{"compound": "HgNa4P2", "space_group": "R-3m", "method": "derived from G0W0@r2SCAN (with r2SCAN's spin-orbit coupling added)", "calculated absolute deviation of the G0W0 bandgap with spin-orbit coupling from 2.3 eV [eV]": 0.24}
{"compound": "O3Pb2", "space_group": "R-3", "method": "derived from G0W0@r2SCAN (with r2SCAN's spin-orbit coupling added)", "calculated absolute deviation of the G0W0 bandgap with spin-orbit coupling from 2.3 eV [eV]": 0.46}
{"compound": "Li4CdAs2", "space_group": "Pmm2", "method": "derived from G0W0@r2SCAN (with r2SCAN's spin-orbit coupling added)", "calculated absolute deviation of the G0W0 bandgap with spin-orbit coupling from 2.3 eV [eV]": 0.65}